{"formula": "Pd3PtGe (palladium platinum germanide)", "sg": "C2/m, monoclinic", "xc": "r2SCAN", "interband ε2 (0.5 eV)": 85, "interband ε2 (0.75 eV)": 65, "interband ε2 (1 eV)": 41, "interband ε2 (1.25 eV)": 30, "interband ε2 (1.5 eV)": 26, "interband ε2 (2 eV)": 17}
{"formula": "HoZnSn2", "sg": "P4/nmm", "xc": "r2SCAN", "states at the Fermi level per eV per atom of its element (Ho 5d)": 0.61, "states at the Fermi level per eV per atom of its element (Zn 3d)": 0.010, "states at the Fermi level per eV per atom of its element (Sn 5s)": 0.041, "states at the Fermi level per eV per atom of its element (Sn 5p)": 0.34}
{"formula": "CaLa2ZrO6 (calcium lanthanum zirconium oxide)", "sg": "R-3, rhombohedral", "xc": "r2SCAN", "mean Bader charge (Ca) [e]": 1.56, "mean Bader charge (La) [e]": 2.11, "mean Bader charge (Zr) [e]": 2.63, "mean Bader charge (O) [e]": -1.40}
{"formula": "La2GaP (lanthanum gallium phosphide)", "sg": "Cmcm, orthorhombic", "xc": "r2SCAN+rVV10", "mean Bader basin volume (La) [Å³]": 24.8, "mean Bader basin volume (Ga) [Å³]": 29.7, "mean Bader basin volume (P) [Å³]": 33.8}
{"formula": "Na3AlSb2 (sodium aluminum antimonide)", "sg": "Ibam, orthorhombic", "xc": "r2SCAN+rVV10", "formation energy [eV/atom]": -0.49}
{"formula": "Li4Mg2HgTl intermetallic", "sg": "P-4m2, tetragonal", "xc": "r2SCAN", "wavelength (dip in reflectance) [nm]": 580, "reflectance (dip in reflectance) [%]": 12}
{"formula": "BeInF5", "sg": "C2/c", "xc": "r2SCAN", "mean electron effective mass [m_e]": 0.67}
{"formula": "Ca2Ni3GaAs4", "sg": "P-4m2", "xc": "r2SCAN", "mean Bader basin volume (Ca) [Å³]": 13.3, "mean Bader basin volume (Ni) [Å³]": 14.3, "mean Bader basin volume (Ga) [Å³]": 15.6, "mean Bader basin volume (As) [Å³]": 21.4}